tetragonal AgAuEr (I4mm, no. 107) by MACE-MPA-0 (machine-learned potential) => Hill shear modulus 40.16 GPa, Hill Young's modulus EH 104.9 GPa, elastic tensor component C11 117.8 GPa, elastic tensor component C12 69.01 GPa, elastic tensor component C13 66.79 GPa, elastic tensor component C33 185.1 GPa
hexagonal Ni6HfGe6 (P6/mmm, no. 191) by HSE06 => volume per atom 13.2 A^3/atom
X2-scandium monosilicate by r2SCAN => volume per atom 11.8 A^3/atom
orthorhombic Pb2Ba (Pnma, no. 62) by HSE06 (remark: doubtful: the gap is so narrow that the bands may be crossed or inverted) => calculated direct band gap 0.414 eV
monoclinic BiFeTe (P21/c, no. 14) by HSE06 => mean Bi-site bond distance (CN = 4) 2.767 Å
trigonal Al2Ga2NP3 (P3m1, no. 156), ε_[0001] = +3%, uniaxial by MACE-MPA-0 (machine-learned potential) => volume per atom 18.5 A^3/atom
orthorhombic VTlF8 (Amm2, no. 38), at the lattice parameters of TlNbF8 by PBEsol => median photon energy hν for optical transitions 5.402 eV
trigonal Ga2CdAu2La (P-3m1, no. 164) by PBEsol => DOS near EF (about ±0.2 eV) 0.510 states/eV per atom
C3Si2 (Imma) by HSEsol => calculated electronic band gap 0.00 eV
triclinic C6H28N6S6Ge2 (P-1, no. 2) by LDA (remark: doubtful: the cell isn't fully relaxed) => average electron effective mass 1.97 m0
trigonal GaSc4YN6 (P3m1, no. 156) by MACE-MPA-0 (machine-learned potential) => ΔEf -1.57 eV/atom
monoclinic Ba2Ca2Zn2AsPBi2 (Cm, no. 8), at 6 GPa by PBEsol => volume per atom 25.5 A^3/atom
trigonal Ag3NiCo2 (P3m1, no. 156), +2% (0001) biaxial strain, out-of-plane dimension fixed by PBEsol => DOS near EF (about ±0.2 eV) 1.054 states/eV per atom, spin polarisation near the Fermi level -69.65 %, largest local spin magnetic moment μ_spin 1.810 μB, ⟨σ∥⟩ (tension positive) 6.777 GPa
NiGaSe2 (P-4m2), at 6 GPa by r2SCAN => a-axis lattice constant 3.731 Å, lattice constant c 5.594 Å, volumetric mass density 6.108 g cm⁻³, average nearest-neighbor distance ⟨dNN⟩ 2.301 Å, minimum distance from Ga to its nearest neighbors 2.398 Å, first-shell Ga bond distance (max.) 2.398 Å
trigonal AlZnNi4Ti2 (P-3m1, no. 164), at the lattice parameters of Hf2Ni4ZnAl by HSE06 => calculated electronic band gap 0.00 eV
trigonal Hg3Zn3Se5Te (P3m1, no. 156) by SG4 => volume per atom 26.4 A^3/atom
ferroelectric lithium metatantalate, ε_[1-100] = -1%, uniaxial by r2SCAN0 => calculated direct band gap 6.421 eV; vs expt.: unstrained LiTaO3 (R3c): smallest direct gap = 4.9 eV (298 K)
tetragonal xenon(II) fluoride (I4/mmm, no. 139), ε_[001] = -1.5%, uniaxial by mBEEF => direction-averaged hole mass mh (harmonic mean) 1.996 m0
orthorhombic CoIr2Fe (Pmmn, no. 59) by PET-OMat-S (machine-learned potential) => ΔEf -0.03 eV/atom
tetragonal CdAg6Ge (P4/mmm, no. 123) by HSE06 => calculated electronic band gap 0.00 eV
cubic CuV3N (Pm-3m, no. 221), at the lattice parameters of Co3CuN by PBEsol+DMFT => highest long-lived on-site d-electron moment in the paramagnetic (PM) phase 0.252 μB, maximum equal-time d-shell moment 1.842 μB, quasiparticle mass renormalisation 1.348
tetragonal GaCuMg4 (I422, no. 97) by LDA => volume per atom 18.1 A^3/atom
triclinic aluminum orthotantalate (P1, no. 1), at the lattice parameters of GaTaO4 by r2SCAN => average nearest-neighbor distance ⟨dNN⟩ 1.906 Å, mean Al-site bond distance (CN = 6) 1.989 Å
CdGeCl4 (C2/m) by rev-vdW-DF2 => B0 21 GPa